Simulation summary

According to optPBE-vdW, NbCuIn2 (space group P4/mmm) has a density of electronic states g(E) within roughly 0.4 eV on either side of the Fermi level of 0.348 states/eV per atom. At the r²SCAN level, Cr2MoVO6 (space group R3) shows a density of electronic states g(E) within roughly 0.4 eV on either side of the Fermi level of 0.240 states/eV per atom, a spin polarisation of the electronic states near the Fermi level of -99.90 % and a max. atomic spin moment m<sub>s</sub> of 2.477 μB. According to HSE06, the C<sub>i</sub><sup>0</sup> defect in cubic Ga<sub>3</sub>Se<sub>4</sub> (space group P-43m, #215) (28-site supercell) has a density of electronic states g(E) within roughly 0.4 eV on either side of the Fermi level of 0.218 states/eV per atom. According to BEEF-vdW, Hf substituting for Zr (8-fold site) in ZrNiCuAl (space group P-6m2) (1 in 8) has a density of electronic states g(E) within roughly 0.4 eV on either side of the Fermi level of 0.599 states/eV per atom. According to BEEF-vdW, purple plague (AuAl2) (space group Fm-3m) (remark: doubtful) has a density of electronic states g(E) within roughly 0.4 eV on either side of the Fermi level of 0.339 states/eV per atom. At the HSE06+D3(BJ) level, the Pb<sub>Ta</sub> defect in 2H-TaSe<sub>2</sub> (space group P6<sub>3</sub>/mmc, #194) (25% Pb substitution) shows a density of electronic states g(E) within roughly 0.4 eV on either side of the Fermi level of 0.568 states/eV per atom. At the SOGGA level, orthorhombic EuSe<sub>2</sub> (space group Immm, #71) shows a density of electronic states g(E) within roughly 0.4 eV on either side of the Fermi level of 1.665 states/eV per atom, a spin polarisation of the electronic states near the Fermi level of 86.33 % and a max. atomic spin moment m<sub>s</sub> of 6.284 μB. At the r2SCAN+SOC level, trigonal NbVInC (space group P-3m1, #164) shows a density of electronic states g(E) within roughly 0.4 eV on either side of the Fermi level of 0.555 states/eV per atom. At the HISS level, the V<sub>Bi</sub><sup>0</sup> defect in orthorhombic HfTiBi (space group Pnma, #62) (24-site supercell) shows a density of electronic states g(E) within roughly 0.4 eV on either side of the Fermi level of 0.496 states/eV per atom. At the GGA-PBEsol level, a neutral B vacancy in UB2 (space group P6/mmm) (36-atom cell) shows a density of electronic states g(E) within roughly 0.4 eV on either side of the Fermi level of 1.077 states/eV per atom. According to HSE06, monoclinic In<sub>2</sub>GeGa<sub>2</sub>Te<sub>5</sub> (space group Cm, #8) has a density of electronic states g(E) within roughly 0.4 eV on either side of the Fermi level of 0.276 states/eV per atom. According to rev-vdW-DF2, Pd substituting for Ni in WCo2Ni (space group P4/mmm) (1 in 8) (remark: doubtful: the average over energy may be far from the value at the Fermi level itself, and can even change the other way) has a density of electronic states g(E) within roughly 0.4 eV on either side of the Fermi level of 0.860 states/eV per atom. At the r2SCAN+D3(BJ) level, Hg substituting for In in Bi2Te3-type In2Te3 (space group R-3m) (1 in 14) shows a density of electronic states g(E) within roughly 0.4 eV on either side of the Fermi level of 0.354 states/eV per atom. At the r2SCAN+rVV10+SOC level, Nb substituting for Hf (site 1 of 2) in Hf3ZrC4 (space group P4/mmm) (1 in 12) shows a density of electronic states g(E) within roughly 0.4 eV on either side of the Fermi level of 0.140 states/eV per atom. At the GGA-PBEsol level, the V<sub>La</sub><sup>0</sup> defect (next to 2 As and 4 Se) in tetragonal La<sub>2</sub>AsSe (space group P4/mmm, #123) (32-site supercell) shows a density of electronic states g(E) within roughly 0.4 eV on either side of the Fermi level of 0.332 states/eV per atom. At the SG4 level, triclinic La<sub>3</sub>Au<sub>3</sub>Zn<sub>8</sub> (space group P-1, #2) shows a density of electronic states g(E) within roughly 0.4 eV on either side of the Fermi level of 0.530 states/eV per atom. At the LDA level, the Bi<sub>i</sub><sup>0</sup> defect in trigonal CoCuSnBi (space group P3m1, #156) (36-site supercell) shows a density of electronic states g(E) within roughly 0.4 eV on either side of the Fermi level of 0.636 states/eV per atom. According to vdW-DF2, the V<sub>Pd</sub><sup>0</sup> defect (site 1 of 4) in tetragonal Pd<sub>9</sub>Al<sub>2</sub>Bi (space group P4/mmm, #123) (48-site supercell) has a density of electronic states g(E) within roughly 0.4 eV on either side of the Fermi level of 0.569 states/eV per atom. At the r²SCAN level, Si substituting for Ge in LaYGeSe (space group R3m) (1 in 7) (remark: doubtful: the average over energy may be far from the value at the Fermi level itself, and can even change the other way) shows a density of electronic states g(E) within roughly 0.4 eV on either side of the Fermi level of 0.266 states/eV per atom. According to SG4, Ca2Pt3AlSi4 (space group C222) has a density of electronic states g(E) within roughly 0.4 eV on either side of the Fermi level of 0.356 states/eV per atom. According to GGA-PBEsol, the Cd<sub>Ga</sub> defect in trigonal Sc<sub>3</sub>NiGa<sub>2</sub>Al<sub>3</sub> (space group P31m, #157) (substitution level 1/6) has a density of electronic states g(E) within roughly 0.4 eV on either side of the Fermi level of 0.376 states/eV per atom. According to GGA-PBEsol, the V<sub>Cu</sub><sup>0</sup> defect in trigonal Co<sub>2</sub>Ni<sub>3</sub>Cu (space group P-3m1, #164) (36-site supercell) has a density of electronic states g(E) within roughly 0.4 eV on either side of the Fermi level of 1.258 states/eV per atom, a spin polarisation of the electronic states near the Fermi level of -61.99 %, a total spin moment m<sub>s</sub> of the cell of 30.63 μB and a max. atomic spin moment m<sub>s</sub> of 1.761 μB. At the r2SCAN+D3(BJ) level, the Ca<sub>i</sub><sup>0</sup> defect in hexagonal CaPt<sub>3</sub>Cu<sub>2</sub> (space group P6/mmm, #191) (36-site supercell) shows a density of electronic states g(E) within roughly 0.4 eV on either side of the Fermi level of 0.495 states/eV per atom. According to GGA-PBEsol, a sheet of Hf<sub>2</sub>V<sub>2</sub>S<sub>4</sub>Te<sub>3</sub>Se has a density of electronic states g(E) within roughly 0.4 eV on either side of the Fermi level of 0.584 states/eV per atom, a spin polarisation of the electronic states near the Fermi level of 54.17 %, a max. atomic spin moment m<sub>s</sub> of 1.117 μB and a mixing enthalpy ΔH<sub>mix</sub> with respect to HfVS<sub>2</sub>Te<sub>2</sub> and HfVS<sub>2</sub>Se<sub>2</sub> in the same 2D structure of -3.196 meV per atom.